When Al2MgSe4 [#65] is calculated with HSE06, the calculated band gap is 2.07 eV.